formula  symmetry  method  formation energy [eV/atom]
orthorhombic Gd2Pt  Pnma  r2SCAN  -0.92
monoclinic CaSc7In8Te16  C2/m  r2SCAN+rVV10  -1.00